Simulation summary

According to GGA-PBE, galena (lead sulfide) ([001], [110] shear strain component = +2.4%) has an elastic strain energy of 0.980 meV per atom and a shear stress τ of 0.482 GPa.
According to PET-MAD-S 1.6+D3(BJ) (machine-learned potential), half-Heusler TiPtGe ((001) plane strained biaxially by -0.8%) has an elastic strain energy of 1.552 meV per atom and an average in-plane stress (tensile positive) of -1.735 GPa.